Calculated properties

When a freestanding (0001) thin film (t = 2.06 nm) of Pd2Al3 (P-3m1) (atomic layers: 20, termination: Al on Pd (both surfaces), as-cut outer layer spacing: 1.02 Å) is calculated with PBEsol on rescaled r2SCAN geometries (remark: not checked against measurements), the excess energy over the bulk crystal (0 K) is 0.152 eV/atom and the excess energy per nominal surface area (0 K) is 1.59 J/m².

When a metal with a share of the trapped electrons at an O vacancy (charge 0) in amorphous indium gallium zinc oxide with an atomic ratio of In:Ga:Zn = 2:1:1 is calculated with LAK ΔSCF on r2SCAN geometries (remark: not checked against measurements; a learned potential made the glass; some sites may ionize in a larger cell), the core-level Ga 2p binding-energy shift (relative to its element's mean in the defect-free film, mean over 21 sites where that is Ga) is -0.30 eV, the core-level Ga 2p binding-energy shift (relative to its element's mean in the defect-free film, lowest of 21 sites where that is Ga) is -0.82 eV, the core-level Ga 2p binding-energy shift (relative to its element's mean in the defect-free film, highest of 21 sites where that is Ga) is 0.14 eV, the scatter (1σ) of the core-level Ga 2p binding-energy shift (over 21 sites where that is Ga) is 0.26 eV, the core-level Ga 2p binding-energy shift (relative to its element's mean in the defect-free film, mean over the 18 sites where it's bonded to 3 O) is -0.34 eV and the core-level Ga 2p binding-energy shift (relative to its element's mean in the defect-free film, mean over the 3 sites where it's bonded to 4 O) is -0.07 eV.

We ran G0W0@ωB97X-D3(BJ)//ωB97X-D3(BJ) on gaseous Co(OMe)2 (name: dimethoxocobalt) (remark: not checked against measurements) and found that its binding energy of occupied level 1 (counted from the highest, with levels of like energy grouped) is 9.2 eV, its binding energy of occupied level 2 (counted from the highest, with levels of like energy grouped) is 9.6 eV, its binding energy of occupied level 3 (counted from the highest, with levels of like energy grouped) is 9.8 eV, its binding energy of occupied level 4 (counted from the highest, with levels of like energy grouped) is 10.1 eV, its binding energy of occupied level 5 (counted from the highest, with levels of like energy grouped) is 10.7 eV and its binding energy of occupied level 6 (counted from the highest, with levels of like energy grouped) is 10.7 eV.

When a bilayer of GaSe-type GaInTe2 (Te-In-Ga-Te from the bottom) on GaSe-type GaInTe2 (Te-Ga-In-Te from the bottom) in AbbA BccB stacking (registry given bottom first, anions in caps) is calculated with rev-vdW-DF2 (remark: not checked against measurements), the theoretical band gap is 0.79 eV.

When the aqueous cleavage of the Si-N bond of Si(OSi(OH)3)(OH)2-NHSiH3 (a cluster model of nitride with silica on it) by HO2⁻ (keeping its O-O bond) (explicit solvation by 3 further H2O, 1 mol dm⁻³ etchant, by an associative mechanism) is calculated with ωB97M-V/SMD//B3LYP-D4 (remark: this method missed its lab check), the electronic energy of the reactant complex relative to the separated reactants is -100.6 kJ/mol, the electronic energy of the first transition state relative to the separated reactants (Si-O forms) is -69.6 kJ/mol, the electronic energy of the first intermediate relative to the separated reactants (adduct) is -90.4 kJ/mol, the electronic energy of the second transition state relative to the separated reactants (H transfer) is -50.9 kJ/mol, the electronic energy of the second intermediate relative to the separated reactants (adduct) is -102.5 kJ/mol and the electronic energy of the third transition state relative to the separated reactants (Si-N breaks) is -78.0 kJ/mol.

We ran r2SCAN on the complex formed by calcium replacing aluminum and carbon replacing nitrogen (Ca_Al–C_N) in wurtzite aluminum nitride (P63mc) (charge +4, C1 symmetry, local vibrational mode: the only one, mainly a stretch of N-C) and found that its harmonic wavenumber is 2155 cm-1, its harmonic wavenumber (¹³C in place of ¹²C at the defect's C) is 2107 cm-1 and its harmonic wavenumber (¹⁵N in place of ¹⁴N at an N 1.17 Å from the defect's C) is 2125 cm-1.

We ran r2SCAN on an O atom (neighbours Ga at 1.80 Å (which has 4 O), Zn at 1.91 Å (4 O), Zn at 1.92 Å (5 O); 3.78 Å from the defect) at an O vacancy (charge 0; the missing O was bonded to 2 Ga and 1 Zn; nearest metals Ga at 1.0 Å, Ga at 2.0 Å, Zn at 2.4 Å, Zn at 3.1 Å and Zn at 3.6 Å) in amorphous indium gallium zinc oxide with an atomic ratio of In:Ga:Zn = 1:3:6 (remark: not checked against measurements; a learned potential made the glass; with the core hole its sign may differ) and found that its initial-state O 1s binding-energy shift (relative to its element's mean in the defect-free film) is -0.24 eV and its initial-state O 1s binding-energy shift (relative to the same atom without the defect) is -0.70 eV.

When a Zn atom (bonded to 4 O; 3.50 Å from the defect) at interstitial H (charge -1; as a hydroxyl; nearest metals Ga at 2.3 Å, Zn at 2.4 Å, In at 3.0 Å, Ga at 3.1 Å and In at 3.1 Å) in amorphous indium gallium zinc oxide with an atomic ratio of In:Ga:Zn = 1:1:2 is calculated with r2SCAN (remark: such values missed their lab check; a learned potential made the glass; it may ionize in a larger cell; metals trap two of the electrons, and in HSE06 such forms are almost never as stable as charge +1), the quadrupole coupling C_Q of ⁶⁷Zn is -14.3 MHz and the field-gradient asymmetry η is 0.56.

When a Ga atom (neighbours O at 1.86, 1.89 and 1.93 Å; H at 1.53 Å; nearest metal Ga at 3.12 Å; 1.53 Å from the defect) at interstitial H (charge -1; as H on metal; nearest metals Ga at 1.5 Å, Ga at 2.7 Å, Ga at 2.8 Å, Ga at 2.9 Å and Ga at 3.1 Å) in amorphous In-Ga oxide (In:Ga = 1:5) is calculated with r2SCAN (remark: such values missed their lab check; a learned potential made the glass; usually not the lowest form at this charge), the quadrupole coupling C_Q of ⁷¹Ga is -28.9 MHz and the field-gradient asymmetry η is 0.33.

When gaseous SiCl3(hfac) (name: trichloro(hexafluoroacetylacetonato)silane) is calculated with G0W0@ωB97X-D3(BJ)//ωB97X-D3(BJ), the binding energy of occupied level 1 (counted from the highest, with levels of like energy grouped) is 11.2 eV, the binding energy of occupied level 2 (counted from the highest, with levels of like energy grouped) is 11.3 eV, the binding energy of occupied level 3 (counted from the highest, with levels of like energy grouped) is 12.2 eV, the binding energy of occupied level 4 (counted from the highest, with levels of like energy grouped) is 12.3 eV, the binding energy of occupied level 5 (counted from the highest, with levels of like energy grouped) is 12.6 eV and the binding energy of occupied level 6 (counted from the highest, with levels of like energy grouped) is 13.1 eV.

When the (100) surface of NiGa (Pm-3m) (17.3 Å slab, with a stepped cut in a cell of 4.07 × 4.07 Å, for the outermost Ga atom) is calculated with r2SCAN (remark: r2SCAN probably overstates the clean faces' magnetism), the Bader charge is 0.21 e and the shortest Ga-Ni distance is 2.402 Å.

When S_Nb at the 1/2⟨111⟩ screw dislocation in Nb (niobium) (Im-3m) (dislocation with b = 1/2⟨111⟩ lying along ⟨111⟩, defect–image distance 8.5 Å along the line) is calculated with PBEsol, the distance from S to its nearest atom (at the core) is 2.52 Å, the Löwdin charge of S (at the core) is -0.03 e, the distance of its best site from the core's centre is 1.9 Å and the excess Voronoi volume of its best site in the clean core is 2.8 %.

We ran LAK on r2SCAN geometries on a Zn atom (bonded to 4 O; 2.97 Å from the defect) at interstitial H (charge -1; as H on metal; nearest metals In at 1.8 Å, In at 2.1 Å, In at 2.4 Å, Zn at 3.0 Å and Zn at 3.1 Å) in amorphous In-Zn-O with In:Zn = 2:1 (remark: such values missed their lab check; a learned potential made the glass; usually not the lowest form at this charge) and found that its quadrupole coupling C_Q of ⁶⁷Zn is 28.0 MHz.

When CHF3 adsorbed on hydroxylated wurtzite ZnO(0001), with 5.6 bridging OH per nm² (coverage 0.92 per nm², intact) is calculated with rev-vdW-DF2//r2SCAN+rVV10 (remark: not checked against measurements; the slab has an unscreened polarization field; a bond of the surface opens), the adsorption energy (negative if bound) is -0.30 eV.

We ran r2SCAN ΔSCF on Tc at the Hf position in baddeleyite-type hafnium(IV) oxide (charge +3, atom: O with 1 Tc at 1.80 Å and 2 Hf at 2.27 to 2.32 Å, 1.8 Å from the defect) (remark: such values missed their lab check) and found that its initial-state part of the O 1s shift (relative to the same site in the perfect crystal) is 2.94 eV.

When the N-O interstitial pair in Ru (ruthenium) (P63/mmc) (periodic simulation cell of 96 sites) is calculated with PBEsol on rescaled r2SCAN geometries (remark: not checked against measurements), the binding energy (of the most stable configuration found, positive if they attract) is 0.017 eV.